Computed values

formula; case; functional; remark; average a-axis dynamical effective charge of scandium [e]; average Z*bb(Sc) [e]; mean cc component of the Born effective charge tensor of Sc [e]; average a-axis dynamical effective charge of titanium [e]; average Z*bb(Ti) [e]; mean cc component of the Born effective charge tensor of Ti [e]
(Sc, F) co-doped rutile TiO2 with 2 Sc replacing Ti and 2 F replacing O in 8 formula units; lowest arrangement found, stress-free, space group P1, the ideal rutile cell's axes a ≤ b; PBEsol on r2SCAN+rVV10 geometries; not checked against measurements; 4.09; 4.10; 4.98; 5.60; 5.56; 6.55